First-principles data

- second transition state in the aqueous cleavage of the Si-N bond of Si(NH2)2F-NH2 (a cluster model of silicon nitride) by acid hydrolysis with H3O⁺, 3 further explicit waters, etchant at 1 mol/L, associative path; at this point: H transfer: ωB97M-V/SMD//B3LYP-D4 Wiberg bond order (WBO) of the silicon–nitrogen bond to the leaving group 0.43, IAO-derived charge of the silicon center 1.82 e, IAO partial charge of the leaving nitrogen atom -0.77 e
- the first intermediate in the aqueous cleavage of the Si-N bond of Si(OSi(OH)3)(OH)2-NHSiH3 (a cluster model of nitride with silica on it) by HF2⁻, 3 further explicit waters, etchant at 1 mol/L, associative path; at this point: adduct: ωB97M-V/SMD//B3LYP-D4 Wiberg bond order (WBO) of the silicon–nitrogen bond to the leaving group 0.72, IAO-derived charge of the silicon center 1.86 e, IAO partial charge of the leaving nitrogen atom -1.18 e, Si–F Wiberg index for the newly created bond 0.41
- the first intermediate in the aqueous cleavage of the Si-N bond of Si(OH)3-NHSi(CH3)3 (a cluster model of SiCN) by OH⁻, 3 further explicit waters, etchant at 1 mol/L, associative path; at this point: adduct: ωB97M-V/SMD//B3LYP-D4 Wiberg bond order (WBO) of the silicon–nitrogen bond to the leaving group 0.70, IAO-derived charge of the silicon center 1.81 e, IAO partial charge of the leaving nitrogen atom -1.16 e
- the sixth transition state in the aqueous cleavage of the Si-N bond of Si(NH2)2F-NH2 (a cluster model of silicon nitride) by H3PO4, 3 further explicit waters, etchant at 1 mol/L, associative path; at this point: Si-N breaks: ωB97M-V/SMD//B3LYP-D4 Wiberg bond order (WBO) of the silicon–nitrogen bond to the leaving group 0.07, IAO-derived charge of the silicon center 1.90 e, IAO partial charge of the leaving nitrogen atom -0.86 e